Simulation summary

Q: What does r2SCAN+rVV10 give for a free-standing (101) film of 8 cation layers cut from polar orthorhombic (Pca21) Hf0.5Zr0.5O2 (polar axis c, Hf and Zr in alternate planes, with 1 × (3 O replaced by 2 N) on each face per 37 Å² cell, faces named by its polarization as cut) (remark: not checked against measurements; the film left that phase as it relaxed, and what it became depends on the search)?
A: The interlayer spacing between cation layers 7 and 8 (numbered from the positively polarized surface) is 1.480 Å.